Simulation summary

[PET-OMat-S (machine-learned potential)] Nb2N in R-3m: energy of formation = -0.72 eV/atom; vs experiment: Nb2N (phase not stated): formation enthalpy = -253.1 kJ/mol (298.15 K)
[TPSS] Zn2CdRb2O4 in C2/m, No. 12 (remark: doubtful: it includes the strain energy of another functional's geometry): energy of formation = -1.27 eV/atom
[PET-MAD-S 1.6 (machine-learned potential)] GaAlCu6 in P-6m2, No. 187: energy of formation = -0.16 eV/atom
[DFT-PBEsol] Na2AuH5 in I4mm: energy of formation = -0.15 eV/atom
[PBEsol+D3(BJ)] Bi2CuAgBa2 in P-6m2, No. 187: energy of formation = -0.59 eV/atom
[DFT (r2SCAN)] VFeCoSn in F-43m (remark: doubtful): energy of formation = -0.01 eV/atom
[RPA@r²SCAN] HfSnO4 in Pmmm, No. 47: energy of formation = -2.83 eV/atom
[DFT (LDA)] In7AlP8 in F-43m: energy of formation = -0.26 eV/atom